Simulation summary

Calculations on LaBiScAlO6 (R3) with HSE06 (remark: doubtful: it includes the strain energy of another functional's geometry) yield a mixing enthalpy with respect to R3 Bi2ScAlO6 and R3 La2ScAlO6 of 10.38 meV/atom.